First-principles data

bare W(110) versus amorphous Si3N4 with 4.3 NH2 and 4.3 NH per nm², initial uptake of methoxo(methyl)bis(methylcyclopentadienyl)hafnium after the inhibitor butanal (100 Pa; a full layer wherever it stays), partial pressure of the precursor: 10 Pa | transition-state theory on r2SCAN+rVV10 (no better than guessing on published processes) (remark: this method missed its lab check on sticking probabilities; first steps on ideal surfaces, not a film's selectivity; one patch of a glass that a learned potential made; the slab has a lower form; this approach missed its lab check on selectivity; uptake on W(110) may be too high) | log10 of the uptake rate on W(110) over that on Si3N4 (150 °C) -11.9 | log10 of the uptake rate on W(110) over that on Si3N4 (250 °C) -9.5 | log10 of the uptake rate on W(110) over that on Si3N4 (350 °C) -7.8